First-principles data

formula, space group, experiment, functional, remark, formation energy [eV/atom]
HfSiO4, I41/amd, "formation enthalpy = -2050.6 kJ/mol (hafnon (zircon structure), 298 K, drop solution calorimetry)", PBEsol, -, -3.3
cobalt nickel germanide CoNi2Ge6, I4/mmm, -, PBEsol, doubtful: it includes the strain energy of another functional's geometry, -0.2
Sn3S2Se, C2/c, -, r2SCAN, doubtful: it includes the strain energy of another functional's geometry, -0.4
barium copper tin telluride BaCuSnTe4, I-4, -, PBE, -, -0.5
gallium aluminum phosphide GaAlP2, P2/m, -, PET-OMat-S (machine-learned potential), -, -0.3
Ni2GeO4F2, Pnma, -, r2SCAN+rVV10, doubtful: it includes the strain energy of another functional's geometry, -1.6
magnesium zinc selenide MgZnSe2, P3m1, -, MACE-MPA-0 (machine-learned potential), -, -1.0
AlScGaInO6, Cm, -, PBEsol, doubtful: it includes the strain energy of another functional's geometry, -2.4
strontium zirconium titanium oxide Sr2ZrTiO6, P4/mmm, -, PBE, -, -3.2
lithium iron niobium oxide LiFeNbO4, Imma, -, PBE, doubtful: it includes the strain energy of another functional's geometry, -2.1
Sn4SeSTe2, P2/m, -, r2SCAN, doubtful: it includes the strain energy of another functional's geometry, -0.3
ZrHfCN, R3m, -, PET-MAD-S 1.6 (machine-learned potential), -, -1.6